Calculated properties

According to DFT (PBEsol), TiZn3Zr2 (space group P4/mmm) has a lowest optical-branch frequency at the BZ center (negative for an imaginary mode) of 105.6 cm-1.

At the MACE-MPA-0+D3(BJ) (machine-learned potential) level, Hf2S3Se3Zr (space group P31m) shows a lowest optical-branch frequency at the BZ center (negative for an imaginary mode) of 56.41 cm-1.

At the DFT (PBEsol) level, AgCa4Pd (space group P4/mcc) shows a lowest optical-branch frequency at the BZ center (negative for an imaginary mode) of 33.89 cm-1.

At the PET-OMat-S (machine-learned potential) level, AlCaGaZn2 (space group I-4m2) shows a lowest optical-branch frequency at the BZ center (negative for an imaginary mode) of 98.03 cm-1.